DFT results

r²SCAN+rVV10 gives aniline adsorbed on amorphous Si2N2O with 1.7 NH2, 3.4 OH and 3.4 NH per nm² (not dissociated, surface concentration 0.85E14 cm-2) (remark: one small patch, and a learned potential made the glass; the surface is metastable, as it has a lower form) a deformation energy of the surface of 0.25 eV, a deformation energy of the adsorbate of 0.03 eV, an interaction energy of the deformed adsorbate and surface of -1.11 eV and a nonlocal dispersion term of the adsorption energy of -0.25 eV.